First-principles data

3C-SiC in F-43m, O on C's site next to O on C's site, 3C polytype, charge +2, Cs symmetry, atom: the defect's O with the shorter distance to its nearest Si, with 3 Si as neighbours | r²SCAN | single-atom (Einstein) wavenumber (stiffest axis, with all other atoms held) 556 cm-1 | single-atom (Einstein) wavenumber (middle axis, with all other atoms held) 545 cm-1 | single-atom (Einstein) wavenumber (softest axis, with all other atoms held) 320 cm-1